According to r2SCAN, a (010) slab of lead sulfite (PbSO3) (No. 11) (5.3 Å thick film) has an average nearest-neighbour interatomic distance of 1.695 Å, a vertical distance between the film's topmost and bottommost nuclei of 4.761 Å and a shortest interatomic contact of 1.478 Å.

According to r2SCAN, the BiIn2Ti5(100) surface (No. 139) (8.4 Å thick film) has an average nearest-neighbour interatomic distance of 2.869 Å, a vertical distance between the film's topmost and bottommost nuclei of 6.812 Å and a shortest interatomic contact of 2.782 Å.

At the PBEsol level, the Ti2CrTe4(110) surface (No. 12) (3.6 Å thick film) shows an average nearest-neighbour interatomic distance of 2.658 Å, a vertical distance between the film's topmost and bottommost nuclei of 2.950 Å and a shortest interatomic contact of 2.639 Å.

At the HSE06 level, the Ba2PI(11-20) surface (No. 166) (9.4 Å thick film) shows an average nearest-neighbour interatomic distance of 3.164 Å, a vertical distance between the film's topmost and bottommost nuclei of 7.048 Å and a shortest interatomic contact of 3.014 Å.

According to PBEsol, the InNi2Pu2(100) surface (No. 127) (10.6 Å thick film) (remark: not the ground state) has an average nearest-neighbour interatomic distance of 2.602 Å, a vertical distance between the film's topmost and bottommost nuclei of 9.354 Å and a shortest interatomic contact of 2.421 Å.

According to r2SCAN, the GaPdLa(10-10) surface (No. 189) (12.4 Å thick film) has an average nearest-neighbour interatomic distance of 2.779 Å, a vertical distance between the film's topmost and bottommost nuclei of 11.27 Å and a shortest interatomic contact of 2.644 Å.

According to HSE06, the ordered AlAs0.5Sb0.5(11-20) surface (No. 156) (10.4 Å thick film) has an average nearest-neighbour interatomic distance of 2.511 Å, a vertical distance between the film's topmost and bottommost nuclei of 9.230 Å and a shortest interatomic contact of 2.389 Å.

According to HSE06, the Sn2Mg2GeO8(100) surface (No. 12) (10.0 Å thick film) has an average nearest-neighbour interatomic distance of 1.910 Å, a vertical distance between the film's topmost and bottommost nuclei of 8.492 Å and a shortest interatomic contact of 1.821 Å.

At the HSE06 level, a (001) slab of bismuth cobaltite (BiCoO3) (No. 62) (10.6 Å thick film) shows an average nearest-neighbour interatomic distance of 1.946 Å, a vertical distance between the film's topmost and bottommost nuclei of 9.537 Å and a shortest interatomic contact of 1.783 Å.

According to r2SCAN, the (010) surface of Au3InAl (P21/m) (4.3 Å film) has an average nearest-neighbour interatomic distance of 2.642 Å, a vertical distance between the film's topmost and bottommost nuclei of 2.759 Å and a shortest interatomic contact of 2.582 Å.

According to r2SCAN, the (100) surface of La6AgGa (I4/mmm) (8.0 Å film) has an average nearest-neighbour interatomic distance of 3.237 Å, a vertical distance between the film's topmost and bottommost nuclei of 5.497 Å and a shortest interatomic contact of 3.188 Å.

According to r2SCAN, the GaAu4Hf(100) surface (No. 65) (7.3 Å thick film) has an average nearest-neighbour interatomic distance of 2.821 Å, a vertical distance between the film's topmost and bottommost nuclei of 5.113 Å and a shortest interatomic contact of 2.753 Å.

According to PBEsol, a (10-10) film of KSrBi (about 10 Å thick, with As for the outermost Bi) has an average nearest-neighbour interatomic distance of 3.129 Å, a thickness between the outermost atoms of 8.227 Å and a substituent–host NN distance in the slab of 3.014 Å.

At the PBEsol level, the TlSmTe2(11-20) surface (No. 166) (4.5 Å thick film) shows an average nearest-neighbour interatomic distance of 3.050 Å, a vertical distance between the film's topmost and bottommost nuclei of 2.280 Å and a shortest interatomic contact of 3.017 Å.

At the r2SCAN level, the Cu2CaGe(10-10) surface (No. 194) (10.7 Å thick film) shows an average nearest-neighbour interatomic distance of 2.572 Å, a vertical distance between the film's topmost and bottommost nuclei of 9.136 Å and a shortest interatomic contact of 2.453 Å.

According to HSE06, a (010) slab of strontium peroxide (SrO2) (No. 15) (3.8 Å thick film) has an average nearest-neighbour interatomic distance of 1.770 Å, a vertical distance between the film's topmost and bottommost nuclei of 1.858 Å and a shortest interatomic contact of 1.460 Å.